DFT results

Crystal  Symmetry  Case  Method  Result
rhombohedral Ga2AlBP4  No. 160  (11-20) plane strained biaxially by -0.75%  HSE12s  theoretical direct gap Eg,dir 1.612 eV
GaNbO4  P2/c  -  M06  theoretical bandgap energy 5.52 eV
AgLiCdSiS4  I-4  -  PBEsol  c13 43.51 GPa; c33 65.93 GPa; c44 22.06 GPa; isotropic Poisson ratio (VRH) 0.344; longitudinal acoustic velocity (polycrystalline average) 4.561 km/s; polycrystalline transverse sound velocity 2.226 km/s
monoclinic InGaAl2N4  No. 12  -  PBE0  volume per atom 9.6 Å^3/atom
rhombohedral ZnCN2 (zinc cyanamide)  No. 166  -  LDA  lowest ω_opt(Γ) (< 0 if imaginary) 218.5 cm⁻¹
LiAuO2  C2/m  -  r2SCAN  E_f -0.98 eV atom⁻¹
monoclinic MgRuGe2O6  No. 12  fixed MgRuPb2O6 cell  MVS  net magnetic moment μ 0.13 μB/atom
3R-tungsten diselenide  No. 160  under biaxial strain of +1% in the (0001) plane, other dimensions fixed  vdW-DF2  E(ε) − E(0) 2.535 meV/atom; mean in-plane stress (negative in compression) 1.746 GPa
rhombohedral SrAlGaB2O7  No. 146  (0001) plane strained biaxially by +3%  HSE06  lowest ω_opt(Γ) (< 0 if imaginary) 51.86 cm⁻¹
orthorhombic Zr2AlIn  No. 47  -  HSE06  theoretical bandgap energy 0.00 eV
cubic ZnTa2N4  No. 227  -  HSE06  theoretical direct gap Eg,dir 1.161 eV; harmonic mean of the directional hole effective masses 0.378 m₀
rhombohedral MgHg3SeTe3  No. 160  under biaxial strain of +1.6% in the (0001) plane, other dimensions fixed  SOGGA  lowest ω_opt(Γ) (< 0 if imaginary) 16.46 cm⁻¹
K2AlTlI6  R3  -  PET-OMat-S (machine-learned potential)  Voigt–Reuss–Hill shear modulus 4.32 GPa; VRH Young's modulus 11.54 GPa; c11 19.22 GPa; c12 12.31 GPa; c13 7.80 GPa; c33 13.95 GPa
La2Au  R-3m  -  PET-OMat-S (machine-learned potential)  c44 15.15 GPa; isotropic Poisson ratio (VRH) 0.382; longitudinal acoustic velocity (polycrystalline average) 2.390 km/s; polycrystalline transverse sound velocity 1.043 km/s; Debye temperature ΘD from the average sound velocity 108.7 K
VCrNi8  P4/m  +1.2% biaxial strain in the (001) plane  r2SCAN  strain perpendicular to the (001) plane -1.524 %
monoclinic Ag2SCl6  No. 12  -  r2SCAN  crystallographic density Dx 3.675 g/cm^3; mean nearest-neighbour distance 2.385 Å; unit-cell edge length a 11.22 Å; b-axis length 6.850 Å; cell length c 6.353 Å; conventional unit cell angle β 121.5 °